SiGe in Cm, +3% biaxial strain in the (001) plane by PBE => d_max from Si to its first coordination shell 2.496 Å, lattice strain Δd/d_0 of the (001) planes -1.095 %
ordered Hf₀.₅Ti₀.₅Si₂ in Amm2, orthorhombic, biaxial ε_∥ = -1.5%, (010) plane by PBE => d_max from Si to its first coordination shell 2.795 Å, lattice strain Δd/d_0 of the (010) planes 1.103 %
open-framework Si (Si24) by PBEsol => d_max from Si to its first coordination shell 2.375 Å
ordered Ge₀.₆₂₅Si₀.₃₇₅ in Cm, monoclinic, under uniaxial strain of +4.5% in the [100] direction by PBEsol => d_max from Si to its first coordination shell 2.478 Å, avg. transverse strain ε_T -0.724 %
ordered Hf₀.₅Ti₀.₅IrSi₂ in Pm, monoclinic, biaxial ε_∥ = -1%, (001) plane by PBEsol => d_max from Si to its first coordination shell 2.783 Å, lattice strain Δd/d_0 of the (001) planes 1.205 %
Ge3SiO8 in C2, +1.6% biaxial strain in the (010) plane by PBE => d_max from Si to its first coordination shell 1.637 Å, lattice strain Δd/d_0 of the (010) planes -0.769 %
GeSi2O6 in C222 by PBE => d_max from Si to its first coordination shell 1.637 Å
ZrTaSiGe in Pmmm, at 8 GPa by PBE => d_max from Si to its first coordination shell 2.670 Å, volume change -5.200 %